Simulation summary

Th4N2Bi2SO (space group #21) | LAK | E_form: -1.89 eV/atom
Zr2CoNi2PdGe3 (space group #38) | rSCAN (remark: doubtful: it includes the strain energy of another functional's geometry) | E_form: -0.58 eV/atom